Simulation summary

AuPtSc [#107], neutral point defect Va_Au, 27-atom cell by DFT-r2SCAN -> density of states within about 0.4 eV of the Fermi energy 0.461 states/eV per atom
V3SiC (001) [#62], 5.6 Å film by rev-vdW-DF2 -> density of states within about 0.2 eV of the Fermi energy 1.061 states/eV per atom
YPd2Si2 [I4/mmm], Pt substituting for Pd, 10% Pt by TASK -> density of states within about 0.4 eV of the Fermi energy 0.414 states/eV per atom
tetragonal zircon bismuth orthovanadate (100), 3.7 Å film by SG4 (remark: doubtful: it includes the strain energy of another functional's geometry) -> surface formation energy 0.34 J/m2
ZnPb2O2Cl2 [#12], 2D sheet, 1 layer by rev-vdW-DF2 -> ionization potential 6.03 eV
Zn2AgSc (110) [#225], 9.0 Å film by DFT (LDA) -> work function φ 4.17 eV
ordered Hf0.8Ti0.2N (110) [#87], 14.9 Å film by r2SCAN+D3(BJ) -> work function φ 2.75 eV
ZnPd3Sr2Si4 [#115] by rev-vdW-DF2 -> density of states within about 0.4 eV of the Fermi energy 0.415 states/eV per atom
6H-carborundum [#186] by GAM -> calculated width of the largest electronic gap close to EF 2.586 eV, calculated HOMO-LUMO gap 2.586 eV; vs expt.: band gap 3.02 eV (6H, indirect)
RhRuSrSi2 [#119] by DFT-r2SCAN -> cell volume per atom 18.2 Å^3/atom
VZrHfTeSe5 [#1] by PBEsol+DMFT -> largest lasting magnetic moment of any d shell in the paramagnetic regime 1.404 Bohr magnetons, largest unscreened (instantaneous) d-shell local moment 2.144 Bohr magnetons, m*/m_band 2.227
SnHfS2 (11-20) [#166], 13.9 Å film by TM -> calculated bandgap energy 0.00 eV